Calculated properties

Crystal & Case & Functional & Remark & Initial-state O 1s core-level binding energy shift relative to the O average in the defect-free film [eV] & Initial-state ΔBE(O 1s) vs. the same atom without the defect [eV] \\
\hline
amorphous Ga2O3 & O atom (bonded to 3 Ga; 2.04 Å from the defect) at interstitial H (charge -1; as a hydroxyl; nearest metals Ga at 2.5 Å, Ga at 2.5 Å, Ga at 2.6 Å, Ga at 2.7 Å and Ga at 2.7 Å) & r²SCAN & not checked against measurements; a learned potential made the glass; metals trap two of the electrons, and in HSE06 such forms are almost never as stable as charge +1; includes a lasting rearrangement of the glass; without the cell's charged background, about 0.2 eV higher per unit of positive charge; with the core hole its sign may differ & 0.24 & 0.23 \\